According to RPBE, C at the coincidence interface of Mo(110) with Ta-terminated WC-type TaN(0001) (one solute atom per 1.05 nm², matched at 15:14 surface cells, rotated by 0.4°, TaN strained by 1.4% and -0.7%) (remark: the same calculation in r2SCAN missed its lab check; an idealized interface, with no sites tried inside the TaN) has a Rice-Wang change in the work of separation per solute atom (negative if embrittling) (solute on the TaN fracture surface) of 0.32 eV. According to PBEsol ΔSCF on r2SCAN geometries, O-site N paired with Ga-site Sn (N_{O}–Sn_{Ga}) in indium gallium zinc oxide (InGaZnO4) (space group P2/m, monoclinic) (Ga and Zn ordered in rows, charge 0, on the O site with 2 Ga at 1.88 to 2.15 Å and 2 Zn at 1.97 Å, atom: N with 1 Ga at 1.88 Å, 2 Zn at 1.95 to 1.96 Å and 1 Sn at 2.06 Å, part of the defect) (remark: such values missed their lab check) has a core-level N 1s binding-energy shift (relative to N on O's site at charge -1) of 0.72 eV. According to DD-r2SCAN, Si-site Mg paired with Si-site Sn (Mg_{Si}–Sn_{Si}) in quartz (silicon(IV) oxide) (space group P3_221, trigonal) (overall spin moment 0 μB when the defect charge is 0, 1 μB when it is -1) (remark: it has rearranged away from the named sites; a lower electronic state was found; such values missed their lab check) has a vertical emission energy if radiative (electron capture at charge 0) of 1.44 eV and a vertical photoionization energy (hole release from charge 0) of 9.14 eV. According to r2SCAN+rVV10 with PBEsol's Born charges and ε∞, Al-substituted anatase TiO2 with 2 Al on the Ti sublattice and 1 vacancy on the O sublattice per 8 f.u. (lowest arrangement found, (001) film at +2% biaxial strain, space group P-1, the ideal anatase cell's axes a ≤ b, single domain at 0 K and fixed strain) (remark: this method missed its lab check) has a lowest principal static permittivity of 14.4, a middle principal static permittivity of 18.3 and a highest principal static permittivity of 22.6. According to r2SCAN+rVV10, a gain peak (mostly the antisymmetric C-H stretch of CH3 bonded to Si) in the infrared difference spectrum (after less before, reacting groups only, field normal to the surface, 20 cm-1 line width) of the step O-H* + SiMe3(NMe2) → O-SiMe3* + HNMe2 on amorphous Al2O3 surface model (OH coverage = 7.2 nm⁻²) (computational cell 1.1 nm² in area) (remark: not checked against measurements; one small patch, and a learned potential made the glass; the product may have lower forms) has an infrared intensity gained (per cell, as that of one line of the same height) of 25 km/mol. At the harmonic transition-state theory on optB88-vdW//rev-vdW-DF2 level, surface decomposition of Al(CH3)* to Al* + CH3* on the mixed Al/Co termination of CoAl(110) (remark: the same calculation in rev-vdW-DF2 missed its lab check on barriers) shows a log10 of the forward rate constant in s⁻¹ (200 °C) of -2.4, a log10 of the forward rate constant in s⁻¹ (300 °C) of 0.1, a log10 of the forward rate constant in s⁻¹ (400 °C) of 1.8 and a log10 of the backward rate constant in s⁻¹ (300 °C, per site at unit coverages) of 6.9. According to transition-state theory on rev-vdW-DF2//r2SCAN+rVV10, the reaction Ru(chd)(CO)3 → Ru(chd)(CO)2* + CO* (Ru(chd)(CO)3 = tricarbonyl(1,3-cyclohexadiene)ruthenium) at a full inhibitor layer of trimethoxy(propyl)silane (bound by Si(nPr)(OMe)3 → SiC6H15O3* + ½ H2; 1.9 per nm²) on Ru (0001), bare (at a gas pressure of 10 Pa, in a 1.57 nm² simulation cell) (remark: not checked against measurements; from a constrained structure, not a true saddle; the inhibitors move aside, over an unknown barrier; the rate leaves out the wait in a deeper state, so may be far too fast; the top may be a constrained point on the way into the layer; with estimated vibrations) has a Arrhenius activation energy of the reaction from the adsorbed state (250 °C) of 1.56 eV, a log10 of the rate constant of the reaction from the adsorbed state in s⁻¹ (250 °C) of -2.9, a log10 of the reverse rate constant in s⁻¹ (250 °C) of -13.9 and a log10 of the reaction probability per collision (250 °C) of -16.5. According to RPBE ΔSCF on r2SCAN+rVV10 geometries, a surface Si atom (bonded to 4 Ni and Si, and to B of the adsorbate; 0.1 Å above the adsorbate-free surface's top heavy atom) beside reacted BCl3 (split into BCl2 (on Ni and Si) and Cl (on Si)) on pristine NiSi(010) in the Pnma setting with b as the smallest lattice parameter (surface concentration Γ = 0.89 nm⁻²) (remark: its lab check passed, but had no case like this; the thin slab distorts; the surface is metastable, as it has a lower form; other products may be lower) has a core-level Si 2p3/2 binding energy (from the Fermi level, calibrated to one measured line) of 98.97 eV and a core-level Si 2p3/2 binding-energy shift (relative to the substrate's own line) of -0.71 eV. According to RPBE//rev-vdW-DF2, the surface reaction SiClOCH(CH2N(CH3)2)(CH3)(ads) → dmap(ads) + SiCl(ads) on NiSi2(111) (Si termination) (dmap: 1-dimethylamino-2-propoxide) (remark: not checked against measurements) has a reaction energy (each species adsorbed separately) of -0.41 eV. At the PBEsol ΔSCF on HSE06 geometries level, a Hf atom (bonded to 1 H at 1.98 Å and 7 O at 2.06 to 2.26 Å; bonded to the added H; 4.0 Å into the orthorhombic Hf0.5Zr0.5O2 from the interface) at interstitial H (charge -1; 4.1 Å into the orthorhombic Hf0.5Zr0.5O2 from the interface) in a stack of orthorhombic Hf0.5Zr0.5O2(100) film on an amorphous SiO2 substrate (remark: atoms' shifts narrowly missed their lab check; one small model of the interface; the alloy is an ordered stand-in; the frozen core made Hf's shifts 21% too large in test molecules) shows a core-level Hf 4f binding-energy shift (relative to the same atom without the defect) of -0.34 eV, an initial-state part of the Hf 4f shift (relative to the same atom without the defect) of -0.23 eV and a final-state (screening) part of the Hf 4f shift (relative to the same atom without the defect) of -0.11 eV. According to hybrid DFT (HSE06), an N-Si2Ga dangling bond near the polar Al0.25Ga0.75N/Si3N4 interfaces (1.1 Å into the amorphous Si3N4 from interface 1, the metal face, (0001), of Al0.25Ga0.75N against Si3N4) (remark: one site in one model; shallow levels aren't counted) has a stable charge with the Fermi level at the VBM of Al0.25Ga0.75N of 1 e and a stable charge with the Fermi level at the CBM of Al0.25Ga0.75N of -1 e. According to PBEsol + Boltzmann transport with a constant mean free path, Li2Tl intermetallic (space group Cmcm, orthorhombic) (r²SCAN geometry, a < c < b setting) (remark: not checked against measurements) has a transverse orbital magnetoresistance Δρ/ρ (averaged over three axes, with field times mean free path at 100 T nm) of 1.6 %, a transverse orbital magnetoresistance Δρ/ρ (averaged over three axes, with field times mean free path at 1000 T nm) of 38 %, a longitudinal orbital magnetoresistance Δρ/ρ (averaged over three axes, with field times mean free path at 100 T nm) of 0.51 % and a longitudinal orbital magnetoresistance Δρ/ρ (averaged over three axes, with field times mean free path at 1000 T nm) of 14 %. At the harmonic transition-state theory on rev-vdW-DF2 level, CH2OH* dissociation to HCHO* + H* at the (211) surface of rhodium (remark: this method missed its lab check on barriers) shows a log10 of the forward rate constant in s⁻¹ (200 °C) of 8.7, a log10 of the forward rate constant in s⁻¹ (300 °C) of 9.4, a log10 of the forward rate constant in s⁻¹ (400 °C) of 9.9 and a log10 of the backward rate constant in s⁻¹ (300 °C, per site at unit coverages) of 5.8. According to r2SCAN-D4//ωB97X-D3(BJ), the gas-phase dissociative ionization e⁻ + BCl2(OSiMe3) → BCl2⁺ + OSiMe3 + 2 e⁻ (remark: not checked against measurements) has a thermochemical threshold energy at 0 K of 13.62 eV. At the PBEsol on r2SCAN+rVV10 geometries level, TiO2 (anatase, 8 f.u.) with Sc on 1 of the Ti sites and F on 1 of the O sites (lowest arrangement found, stress-free, space group Cmm2, the ideal anatase cell's axes a ≤ b) (remark: not checked against measurements) shows a mean Born effective charge of Ti along a of 6.10 e, a mean Born effective charge of Ti along b of 6.48 e, a mean Born effective charge of Ti along c of 5.57 e, a mean Born effective charge of Sc along a of 3.72 e, a mean Born effective charge of Sc along b of 4.62 e and a mean Born effective charge of Sc along c of 4.22 e. At the DLPNO-CCSD(T)/CBS//B3LYP-D4 plus ωB97M-V/SMD solvation level, the aqueous cleavage of the Si-Si bond of Si(SiH3)(PH2)(OH)-SiH3 (a cluster model of silicon with phosphorus) by water (3 additional explicit water molecules, pure water, associative mechanism) (remark: this method missed its lab check; in ωB97M-V/SMD it lies below a neighboring minimum, so is no barrier from that side) shows a Gibbs energy of the first transition state relative to the separated reactants (Si-O forms and 2 H transfers, 25 °C) of 103.8 kJ/mol.